Calculated properties

DFT-HSE06 predicts that the Ba(Hf)-F(O) associate in m-hafnium(IV) oxide (most favourable atomic arrangement for each defect charge) (remark: not checked against measurements) has a relaxation volume ΔV_rel of the -3 charge state, Fermi energy at the valence band edge of 19.6 Å^3, a relaxation volume for q = -3, E_F at the CBM of 19.5 Å^3, a biaxial strain coefficient of the formation energy ((001) plane, tensile strain positive) in charge state -3, Fermi energy at the valence-band maximum of -370 meV/% and a strain derivative of the defect formation energy under uniaxial tension along [100], charge state -3, Fermi level at the VBM of -164 meV/%.